{"compound": "monoclinic O2Zr", "space_group": "P2_1/c", "system": "Nb(Zr)–N(O), q = -1, S = 1/2, 4-fold coordinated O site with a mean Zr–O distance of 2.21 Å, approximate C1 symmetry", "method": "DD-PBE0 on HSE06 geometries", "sum of N atomic spin populations [electrons]": 0.01, "sum of Nb atomic spin populations [electrons]": 0.76, "sum of O atomic spin populations [electrons]": 0.17, "sum of Zr atomic spin populations [electrons]": 0.07}
{"compound": "β-Si3N4", "space_group": "P63/m", "system": "Re on Si's site, charge +2, spin 1/2, about Cs symmetry", "method": "hybrid DFT (HSE06)", "sum of N atomic spin populations [electrons]": 0.27, "sum of Re atomic spin populations [electrons]": 0.66, "sum of Si atomic spin populations [electrons]": 0.07}